a-HfO2 slab with 6.7 surface OH per nm², reaction [C2H5O]* + Hf(MeCp)2Me(OMe) → Me* + [C2H5O]Hf(MeCp)2(OMe) (Hf(MeCp)2Me(OMe) = methoxo(methyl)bis(methylcyclopentadienyl)hafnium) at a full inhibitor layer of ethanol (bound by EtOH + OH* → C2H5O* + H2O; 5.9 per nm²), less one molecule per cell,, 1.19 nm² cell by HSE06-D3(BJ)//r2SCAN+rVV10 (remark: not checked against measurements; one patch of a glass that a learned potential made) -> reaction energy before product desorption, relative to the separated reactants -0.81 eV, overall energy change of reaction from isolated reactants to isolated products 0.37 eV
a-SiO2 slab with 4.1 surface OH per nm², reaction O-H* + GaMe3 → O-GaMe2* + CH4 (GaMe3 = trimethylgallium) at a full inhibitor layer of (dimethylamino)trimethylsilane (bound by SiMe3(NMe2) + H* → SiC3H9* + C2H7N; 2.8 per nm²), less one molecule per cell,, 1.45 nm² cell, gas at 10 Pa by transition-state theory on HSE06-D3(BJ)//r2SCAN+rVV10 (remark: not checked against measurements; one patch of a glass that a learned potential made; the slab has a lower form; with estimated vibrations) -> Arrhenius activation energy for reaction from the adsorbed state (250 °C) 0.95 eV, log10 of the first-order rate constant for reaction of the adsorbed species, in s⁻¹, at 250 °C 4.0, lg(k_rev/s⁻¹), T = 250 °C -8.3, −kB d ln k_des/d(1/T) of the gaseous product at 250 °C 0.10 eV, log10 of the desorption rate constant of the gaseous product in s⁻¹ at 250 °C 12.4, lg of the reactive collision probability at the surface at 250 °C -9.4
clean (110) facet of W, reaction [C4H9S]* + Mo(PhEt)2 → [C4H9S]Mo(PhEt)* + PhEt (Mo(PhEt)2 = bis(ethylbenzene)molybdenum) at a full inhibitor layer of butanethiol (bound by BuSH → C4H9S* + ½ H2; 6.1 per nm²), 1.48 nm² cell by rev-vdW-DF2//r2SCAN+rVV10 (remark: not checked against measurements; a structure isn't fully relaxed; from a constrained structure, not a true saddle; its electronic state is in doubt) -> transition-state energy referenced to the reactants at infinite separation 9.59 eV
pristine (100) surface of TiN, reaction [C6H6N]* + ZrCl4 → Cl* + [C6H6N]ZrCl3 at a full inhibitor layer of aniline (bound by aniline → C6H6N* + ½ H2; 4.5 per nm²), less one molecule per cell,, 1.78 nm² cell by rev-vdW-DF2//r2SCAN+rVV10 (remark: not checked against measurements; in the adsorbed product the ligand only bridges to the surface; its electronic state is in doubt) -> reaction energy before product desorption, relative to the separated reactants -0.87 eV
clean (0001) facet of Ru, tricarbonyl(trimethylenemethane)ruthenium adsorbed on a full inhibitor layer of butyltrihydroxysilane (bound by Si(nBu)(OH)3 → SiC4H11O3* + ½ H2; 5.1 per nm²), less one molecule per cell,, 1.57 nm² cell by r2SCAN+rVV10 (remark: not checked against measurements; the reference layer relaxed to a lower form) -> molecular E_ads, negative for exothermic adsorption -0.56 eV